{"compound": "HfO₂ (amorphous, initially bare) after HCl adsorption to a surface coverage of 10.0 per square nanometer", "system": "1.20 nm² cell", "method": "r2SCAN+rVV10", "remark": "a rebuilt layer, which a real surface needn't reach; from a provisional projection; one patch of a glass that a learned potential made", "baseline mean ICOHP per surviving Hf–O back bond, prior to modification, surface Hf that goes on to bond 1 added Cl [eV]": -4.69, "⟨ICOHP⟩ of intact Hf–O backbonds, after modification, surface Hf with 1 added Cl [eV]": -4.48}
{"compound": "amorphous InGaZnO₄ with 6.0 oxygen atoms per nm² of its clean surface exchanged for bromine at 2 Br per O", "system": "1.16 nm² cell", "method": "r2SCAN+rVV10", "remark": "a rebuilt layer, which a real surface needn't reach; from a provisional projection; one patch of a glass that a learned potential made", "mean pre-modification ICOHP of the unbroken back bonds to O for a lifted surface Ga atom that binds 2 added Br [eV]": -7.53, "average ICOHP(Ga–O) after modification over the back bonds that remain intact for a lifted surface Ga bound to 2 added Br [eV]": -6.40}
{"compound": "initially clean monoclinic ZrO₂(1̄11) with 0.8 O per nm² each replaced by 2 Br", "system": "1.33 nm² cell", "method": "r2SCAN+rVV10", "remark": "from a provisional projection", "baseline mean ICOHP per surviving Zr–O back bond, prior to modification, surface Zr that goes on to bond 1 added Br [eV]": -3.97, "⟨ICOHP⟩ of intact Zr–O backbonds, after modification, surface Zr with 1 added Br [eV]": -4.07}
{"compound": "restructured amorphous Al₂O₃ bearing OH groups, of which 3.6 per nm² have been replaced with chlorine", "system": "1.11 nm² cell", "method": "r2SCAN+rVV10", "remark": "a rebuilt layer, which a real surface needn't reach; from a provisional projection; one patch of a glass that a learned potential made", "baseline mean ICOHP per surviving Al–O back bond, prior to modification, surface Al that goes on to bond 1 added Cl [eV]": -5.55, "⟨ICOHP⟩ of intact Al–O backbonds, after modification, surface Al with 1 added Cl [eV]": -5.04}